Calculated properties

r2SCAN gives P on Ta's site in amorphous Ir45Ta55 (mean over sites) (remark: this method missed its lab check; a learned potential made the glass; only 1 site gave a value; sites were chosen for an easy hop of the host's atom) an activation energy of the vacancy hop relative to that of Ta itself (difference in barriers minus vacancy binding) of 0.52 eV.